Crystal, Symmetry, Case, Theory, Remark, Result
"loss of one H atom from adsorbed CH3CCH to the Co/Si-terminated CoSi2(110) surface, leaving CH3CC* and H*", -, -, rev-vdW-DF2, not checked against measurements, reaction energy at infinite separation of the adsorbed species 0.93 eV
InP, -, "Si dopant on an In site neighboring a vacancy on the In sublattice, charge -1, C1 symmetry, local vibrational mode: the highest of 7, mainly a stretch of P-Si", r²SCAN, -, fraction of the mode's kinetic energy localized on the defect's Si atom 0.62; kinetic energy distribution (KED) fraction for one phosphorus atom 2.25 Å from the defect's silicon 0.30; kinetic energy distribution (KED) fraction for one phosphorus atom 2.32 Å from the defect's silicon 0.05; displacement angle θ relative to ⟨111⟩ (defect Si) 17 deg
"dissociation of adsorbed Si3H8 into adsorbed SiH3SiHSiH3 and H on Cl-covered, Si-terminated tetragonal MoSi2(112) (8.1 Cl nm⁻²)", -, 1.24 nm² of surface per periodic cell, harmonic transition-state theory on rev-vdW-DF2, "this method missed its lab check on clean surfaces' barriers; the surface itself rearranges; the layer has a lower arrangement that the search missed; the layer rearranges into a higher form than its reference, and a lower one may exist; may include a further rebuilding of the surface", log10 of the forward rate constant in s⁻¹ at 200 °C -7.5; log10 of the forward rate constant in s⁻¹ at 300 °C -4.1; log10 of the forward rate constant in s⁻¹ at 400 °C -1.7
isolated Mg adatom on Re(0001), -, -, transition-state theory on r²SCAN+rVV10, "this method missed its lab check on barriers; only a scale, as the barrier is under 3 kT", per-path rate constant for hopping in the lowest-barrier direction at 250 °C 2.4e+11 s⁻¹; per-path rate constant for hopping in the lowest-barrier direction at 400 °C 4.2e+11 s⁻¹
α-Al2O3, -, "Co interstitial, charge +2, spin 3/2, about Ci symmetry, nucleus: O with 4 Al at 1.90 to 2.09 Å and 1 Co at 1.98 Å, 1.98 Å from the atom with the most spin, mean of 2 alike", r²SCAN on HSE06 geometries, -, ¹⁷O quadrupole coupling constant 1.90 MHz; Voronoi spin population of the atom 0.075 electrons
rock-salt PbSe, -, Cu dopant on a Pb site, DD-RSH-CAM + a hydrogenic model with r²SCAN's band mass, "spin-orbit coupling matters here, and is left out; less sure for a partly filled d or f shell; this method missed its lab check", charge-state transition level (-/0) referenced to the VBM 0.00 eV; charge-state transition level (-/0) under the CBM 0.54 eV
"amorphous mixed oxide of indium, gallium and zinc in the atomic proportions 2:3:1", -, "In atom (bonded to 5 O at 2.05 to 2.52 Å), melt-quench model no. 8, without defects", HSE06 on r²SCAN geometries, "such values missed their lab check, which had only other elements; a learned potential made the glass", ¹¹⁵In quadrupolar coupling constant C_Q 216 MHz
"N_Si associated with H near the interface between SiO2 and Si(001), model 2", -, 0.8 Å from interface 1 on the amorphous SiO2 side, HSE06, one site in one model; includes a wider rearrangement of the stack; its rebonding leaves an atom further out short of a bond; its depth differs with its charge; not checked against measurements, "ΔE_pass (molecular H2 reference, EF at Si midgap, negative if exothermic) -1.62 eV"
zircon-type HfSiO4, -, "Co dopant on a Hf site, charge 0, spin 5/2, about Cs symmetry, nucleus: O with 1 Si at 1.62 Å, 1 Co at 2.10 Å and 1 Hf at 2.10 Å, 2.1 Å from the atom with the most spin, mean of 2 alike", HSE06, -, ¹⁷O A-tensor eigenvalue of smallest magnitude -5.59 MHz; intermediate-magnitude principal value of the ¹⁷O hyperfine tensor -6.32 MHz; largest-magnitude principal value of the ¹⁷O hyperfine tensor -20.5 MHz; core-polarisation term of the isotropic ¹⁷O HFCC 3.68 MHz
wurtzite GaN, P63mc, "Mg on Ga's site next to interstitial Be, charge +1, atom: Be with 3 N at 1.66 to 1.71 Å, 1 Mg at 2.26 Å and 4 Ga at 2.26 to 2.60 Å, part of the defect", r²SCAN ΔSCF, "such values missed their lab check, which had only other elements", ΔEB(Be 1s) relative to Be_Ga (q = -1) 2.13 eV
zircon (ZrSiO4), -, "Al dopant on a Si site neighboring a H interstitial, charge +1, spin 1/2, about C1 symmetry, nucleus: O with 1 Si at 1.63 Å and 2 Zr at 2.12 to 2.33 Å, 2.85 Å from the atom with the most spin", r²SCAN on HSE06 geometries, "the sign means little, as η is near 1", ¹⁷O quadrupole coupling constant 2.55 MHz
reconstructed β-Si3N4(0001) without any termination, -, "recoil ejection of Si from the surface, kick 25° from the outward normal at a random open azimuth to the Si atom, which has 3 Si-N bonds to the surface and lies 0.66 Å below the highest atom, 1.50 nm² cell at 0 K, one trajectory after a recoil of 19.74 eV, the departing fragment being the kicked atoms with any ligands that hung on them, less any that have broken away", r²SCAN molecular dynamics, -, height of the departing fragment above its starting position at 5.54 fs 0.57 angstrom; height of the departing fragment above its starting position at 10.6 fs 1.07 angstrom; height of the departing fragment above its starting position at 15.83 fs 1.57 angstrom; height of the departing fragment above its starting position at 21.36 fs 2.07 angstrom; height of the departing fragment above its starting position at 27.48 fs 2.55 angstrom; height of the departing fragment above its starting position at 34.59 fs 3.02 angstrom
amorphous hydrogenated carbon (a-C:H) containing 36 at.% hydrogen (C96H54 model), -, "reaction C=C + HBr → C(Br)-CH of one molecule with one C=C bond, at one 1.37 Å bond picked for a low product, with the attacked C bonded to 1 H and 2 C, and the double bond's other C to 3 C at angles of 108° and 127° to the bond", r²SCAN+rVV10, not checked against measurements; the glass is a bond-switching model; other bonds change too; the molecule is no longer intact at the start, insertion energy of the intact molecule from the gas phase to a site beside the bond in the empty glass -1.55 eV
junction of (111)-oriented fcc aluminum with (001)-oriented B20-phase CoSi, -, "stacking from bottom to top, 15:5 coincidence cell, strain ≤ 3%, close-packed rows rotated by 3° from one crystal to the next", RPBE, the same calculation in r2SCAN missed its lab check; an idealized interface, Wa for CoSi over Al 1.89 J/m²
reaction Ir(C2H4)2(acac)* → Ir(C2H4)(acac)* + C2H4* on Ir(111) precovered with 2.5 acac per nm², -, "1.61 nm² cell, acac: acetylacetonate", harmonic transition-state theory on RPBE//rev-vdW-DF2, "the barrier may be far too high, as the path may not begin at the reactant's lowest pose; may be too fast, as any rise to the separated fragments isn't counted", "log10 of the reactive sticking coefficient at 300 °C, neglecting site blocking by the layer -52.1"
GaAs, -, "O dopant on an As site neighboring a Sn dopant on a Ga site, ground-state configuration in each charge state", HSE06, the pair may not be bound, "algebraically smallest eigenvalue of Pij, the elastic dipole tensor, in the +2 charge state with EF at the valence-band edge (positive if the crystal expands) -3.8 eV; median eigenvalue of Pij for q = +2 and EF = Ev (positive = lattice expansion) -3.5 eV; maximum eigenvalue of the elastic dipole tensor Pij for q = +2 and EF = E_VBM (positive = expansive) 7.3 eV"